[PBEsol+D3(BJ)] InGaAs2 (space group Cm), Cm order with 39% unlike pairs (remark: doubtful: it includes the strain energy of another functional's geometry): energy relative to the Cm order with 56% unlike pairs = 3.922 meV/atom